Within r²SCAN, the (100) surface plane of NiPdGeSi in #31 (slab thickness = 6.7 Å) is found to have a work function of 4.58 eV.
The (110) surface plane of Cu2SrN2 in #10 (slab thickness = 12.5 Å) was studied in GGA-PBEsol, where its work function equals 2.96 eV.
Within GGA-PBEsol, the (100) surface plane of Mo5Ti in #10 (slab thickness = 5.5 Å) is found to have a work function of 3.94 eV.
Within GGA-PBE, the (110) surface of RuRhCo2 in P4/mmm (3.7 Å film) is found to have a work function of 4.75 eV.
Within PBE+D3(BJ), a 2D sheet of ZrTaS4 in #10 (2-layer slab) is found to have a work function of 5.23 eV.
Within r²SCAN, the (100) surface plane of NbSiAs in #129 (slab thickness = 5.2 Å) is found to have a work function of 4.59 eV.
Within SCAN, the (11-20) surface plane of GeSiC2 in #160 (slab thickness = 7.9 Å) is found to have a work function of 4.81 eV.
The (11-20) surface plane of MoHfN2 in #187 (slab thickness = 7.2 Å) was studied in GGA-PBEsol, where its work function equals 3.04 eV.
Within r²SCAN+rVV10+SOC, a 2D sheet of ReSTe in #160 (1-layer slab) (remark: doubtful) is found to have a work function of 4.82 eV.
Within DFT-LDA, a 2D sheet of Ti2S2Se in #164 (1-layer slab) is found to have a work function of 4.94 eV.
Within GGA-PBE, the (11-20) surface plane of Al3CuNi in #156 (slab thickness = 6.1 Å) is found to have a work function of 4.52 eV.
A (0001)-oriented slab of Tl (t ≈ 14 Å, outermost Tl atoms replaced with Cd) was studied in GGA-PBE, where its work function equals 3.84 eV.
A (100) film of WP (about 9 Å thick, with Sb for the outermost P) was studied in GGA-PBE, where its work function equals 4.72 eV.
The (100) surface of Ni2GaSb in Pmn21 (5.5 Å film) was studied in GGA-PBEsol, where its work function equals 4.75 eV.
Within GGA-PBEsol, the (11-20) surface of Ta2W2CN3 in P3m1 (5.8 Å film) is found to have a work function of 4.61 eV.
Within GGA-PBEsol, the (11-20) surface plane of Ge6SiC in #156 (slab thickness = 5.7 Å) is found to have a work function of 4.74 eV.